Calculated properties

Pca21-phase Hf₀.₅Zr₀.₅O₂ with V on 12.5% and vacancies on 3.12% of the cation sites, the vacancies compensating the dopant charge, fully relaxed, one Zr₁₄Hf₁₃V₄O₆₄ special quasirandom structure (SQS), single-domain, x_1 along the long axis and x_3 along P, with P referenced to fluorite by DFT-LDA (remark: not checked against measurements) => elastic stiffness coefficient c11 (Voigt notation) 270 GPa, elastic stiffness coefficient c22 (Voigt notation) 304 GPa, elastic stiffness coefficient c33 (Voigt notation) 322 GPa, elastic stiffness coefficient c23 (Voigt notation) 104 GPa, elastic stiffness coefficient c13 (Voigt notation) 84 GPa, elastic stiffness coefficient c12 (Voigt notation) 100 GPa
Ti-alloyed polar Pca2₁ ZrO₂ with Ti on 12.5% of cation sites, fully relaxed, one Zr₂₈Ti₄O₆₄ special quasirandom structure (SQS), single-domain, x_1 along the long axis and x_3 along P, with P referenced to fluorite by GGA-PBEsol (remark: not checked against measurements) => elastic stiffness coefficient c11 (Voigt notation) 263 GPa, elastic stiffness coefficient c22 (Voigt notation) 348 GPa, elastic stiffness coefficient c33 (Voigt notation) 338 GPa, elastic stiffness coefficient c23 (Voigt notation) 100 GPa, elastic stiffness coefficient c13 (Voigt notation) 57 GPa, elastic stiffness coefficient c12 (Voigt notation) 91 GPa
wurtzite BeO with Zn on 8.33% of the cation sites, stress-free, one quasi-random Be44Zn4O48 cell, single domain by GGA-PBEsol (remark: not checked against measurements) => elastic stiffness coefficient c11 (Voigt notation) 397 GPa, elastic stiffness coefficient c12 (Voigt notation) 128 GPa, elastic stiffness coefficient c13 (Voigt notation) 99 GPa, elastic stiffness coefficient c33 (Voigt notation) 429 GPa, elastic stiffness coefficient c44 (Voigt notation) 121 GPa
wurtzite Al0.75Sc0.25N with Ca on 8.33% of the cation sites and Hf on 8.33% of the cation sites, stress-free, one quasi-random Al28Sc12Hf4Ca4N48 cell, single domain by r²SCAN+rVV10 (remark: not checked against measurements) => elastic stiffness coefficient c11 (Voigt notation) 276 GPa, elastic stiffness coefficient c12 (Voigt notation) 148 GPa, elastic stiffness coefficient c13 (Voigt notation) 130 GPa, elastic stiffness coefficient c33 (Voigt notation) 191 GPa, elastic stiffness coefficient c44 (Voigt notation) 94 GPa
polar orthorhombic (Pca21) HfO2 with Y on 12.5% of the cation sites and compensating vacancies on 3.12% of the O sites, with the dopants clustered on neighbouring sites, stress-free, Hf28Y4O62 cell, single domain, axis 1 the long one and 3 along the polarization as counted from fluorite by HSE (remark: not checked against measurements) => elastic stiffness coefficient c11 (Voigt notation) 317 GPa, elastic stiffness coefficient c22 (Voigt notation) 406 GPa, elastic stiffness coefficient c33 (Voigt notation) 397 GPa, elastic stiffness coefficient c23 (Voigt notation) 136 GPa, elastic stiffness coefficient c13 (Voigt notation) 91 GPa, elastic stiffness coefficient c12 (Voigt notation) 136 GPa
wurtzite ZnO with La on 8.33% of the cation sites and compensating vacancies on 4.17% of the cation sites, stress-free, one quasi-random Zn42La4O48 cell, single domain by r²SCAN+rVV10 (remark: not checked against measurements) => elastic stiffness coefficient c11 (Voigt notation) 177 GPa, elastic stiffness coefficient c12 (Voigt notation) 110 GPa, elastic stiffness coefficient c13 (Voigt notation) 98 GPa, elastic stiffness coefficient c33 (Voigt notation) 195 GPa, elastic stiffness coefficient c44 (Voigt notation) 30 GPa
polar o-ZrO₂ with 3.12% of the cations replaced by Zn and 1.56% of the O sites left vacant as compensation, (111)-oriented film, ε = -2% (biaxial), one Zr₃₁ZnO₆₃ special quasirandom structure, monodomain, x1 along the long cell axis, x3 along P referenced to fluorite by r²SCAN+rVV10 (remark: not checked against measurements) => elastic stiffness coefficient c11 (Voigt notation) 397 GPa, elastic stiffness coefficient c22 (Voigt notation) 380 GPa, elastic stiffness coefficient c33 (Voigt notation) 364 GPa, elastic stiffness coefficient c23 (Voigt notation) 127 GPa, elastic stiffness coefficient c13 (Voigt notation) 126 GPa, elastic stiffness coefficient c12 (Voigt notation) 163 GPa
Be-Sn co-doped wurtzite AlN with 12.5% Be and 12.5% Sn on the cation sites, single-domain, fully relaxed Al₃₆Be₆Sn₆N₄₈ supercell, one special quasi-random structure by r²SCAN (remark: not checked against measurements) => elastic stiffness coefficient c11 (Voigt notation) 368 GPa, elastic stiffness coefficient c12 (Voigt notation) 128 GPa, elastic stiffness coefficient c13 (Voigt notation) 105 GPa, elastic stiffness coefficient c33 (Voigt notation) 342 GPa, elastic stiffness coefficient c44 (Voigt notation) 109 GPa
polar orthorhombic (Pca21) Hf0.5Zr0.5O2 with La on 3.12% of the cation sites and Ta on 3.12% of the cation sites, stress-free, one quasi-random Hf15Zr15LaTaO64 cell, single domain, axis 1 the long one and 3 along the polarization as counted from fluorite by r²SCAN (remark: not checked against measurements) => elastic stiffness coefficient c11 (Voigt notation) 340 GPa, elastic stiffness coefficient c22 (Voigt notation) 393 GPa, elastic stiffness coefficient c33 (Voigt notation) 379 GPa, elastic stiffness coefficient c23 (Voigt notation) 129 GPa, elastic stiffness coefficient c13 (Voigt notation) 99 GPa, elastic stiffness coefficient c12 (Voigt notation) 133 GPa
wurtzite GaN with Sc on 16.7% of the cation sites, with the dopants confined to every second basal plane, stress-free, Ga40Sc8N48 cell, single domain by HSE (remark: not checked against measurements) => elastic stiffness coefficient c11 (Voigt notation) 324 GPa, elastic stiffness coefficient c12 (Voigt notation) 134 GPa, elastic stiffness coefficient c13 (Voigt notation) 111 GPa, elastic stiffness coefficient c33 (Voigt notation) 322 GPa, elastic stiffness coefficient c44 (Voigt notation) 85 GPa
polar orthorhombic ZrO₂ (S.G. 29, Pca21), 1.56% O site vacancies, uncompensated, monodomain (111) epilayer, biaxial strain ε∥ = 0%, Zr₃₂O₆₃ cell, longest lattice axis as 1, direction of P from the fluorite parent as 3 by GGA-PBEsol (remark: not checked against measurements) => elastic stiffness coefficient c11 (Voigt notation) 366 GPa, elastic stiffness coefficient c22 (Voigt notation) 368 GPa, elastic stiffness coefficient c33 (Voigt notation) 345 GPa, elastic stiffness coefficient c23 (Voigt notation) 121 GPa, elastic stiffness coefficient c13 (Voigt notation) 112 GPa, elastic stiffness coefficient c12 (Voigt notation) 148 GPa
Ga-Lu co-doped wurtzite AlN with 8.33% Ga and 8.33% Lu on the cation sites, single-domain, fully relaxed Al₄₀Ga₄Lu₄N₄₈ supercell, one special quasi-random structure by GGA-PBEsol (remark: not checked against measurements) => elastic stiffness coefficient c11 (Voigt notation) 339 GPa, elastic stiffness coefficient c12 (Voigt notation) 135 GPa, elastic stiffness coefficient c13 (Voigt notation) 113 GPa, elastic stiffness coefficient c33 (Voigt notation) 313 GPa, elastic stiffness coefficient c44 (Voigt notation) 98 GPa
Zn-Si co-doped wurtzite AlN with 8.33% Zn and 8.33% Si on the cation sites, (0001) film, -1% epitaxial strain, one Al₄₀Zn₄Si₄N₄₈ SQS supercell, single-domain state by r²SCAN (remark: not checked against measurements) => elastic stiffness coefficient c11 (Voigt notation) 414 GPa, elastic stiffness coefficient c12 (Voigt notation) 151 GPa, elastic stiffness coefficient c13 (Voigt notation) 107 GPa, elastic stiffness coefficient c33 (Voigt notation) 407 GPa, elastic stiffness coefficient c44 (Voigt notation) 113 GPa
Ti-alloyed polar Pca2₁ ZrO₂ with Ti on 3.12% of cation sites, fully relaxed, one Zr₃₁TiO₆₄ special quasirandom structure (SQS), single-domain, x_1 along the long axis and x_3 along P, with P referenced to fluorite by r²SCAN+rVV10 (remark: not checked against measurements) => elastic stiffness coefficient c11 (Voigt notation) 351 GPa, elastic stiffness coefficient c22 (Voigt notation) 380 GPa, elastic stiffness coefficient c33 (Voigt notation) 369 GPa, elastic stiffness coefficient c23 (Voigt notation) 119 GPa, elastic stiffness coefficient c13 (Voigt notation) 97 GPa, elastic stiffness coefficient c12 (Voigt notation) 131 GPa
polar o-HfO₂ with 6.25% of the cations replaced by Gd and 1.56% of the O sites left vacant as compensation, (001)-oriented film, ε = -1% (biaxial), one Hf₃₀Gd₂O₆₃ special quasirandom structure, monodomain, x1 along the long cell axis, x3 along P referenced to fluorite by r²SCAN+rVV10 (remark: not checked against measurements) => elastic stiffness coefficient c11 (Voigt notation) 420 GPa, elastic stiffness coefficient c22 (Voigt notation) 398 GPa, elastic stiffness coefficient c33 (Voigt notation) 404 GPa, elastic stiffness coefficient c23 (Voigt notation) 138 GPa, elastic stiffness coefficient c13 (Voigt notation) 132 GPa, elastic stiffness coefficient c12 (Voigt notation) 176 GPa
Al,Ce-codoped polar orthorhombic (Pca2_1) Hf₀.₅Zr₀.₅O₂ with Al on 6.25% and Ce on 3.12% of the cation sites and compensating vacancies on 1.56% of the O sites, fully relaxed, one Zr₁₅Hf₁₄Al₂CeO₆₃ special quasirandom structure (SQS), single-domain, x_1 along the long axis and x_3 along P, with P referenced to fluorite by r²SCAN (remark: not checked against measurements) => elastic stiffness coefficient c11 (Voigt notation) 325 GPa, elastic stiffness coefficient c22 (Voigt notation) 383 GPa, elastic stiffness coefficient c33 (Voigt notation) 372 GPa, elastic stiffness coefficient c23 (Voigt notation) 129 GPa, elastic stiffness coefficient c13 (Voigt notation) 100 GPa, elastic stiffness coefficient c12 (Voigt notation) 131 GPa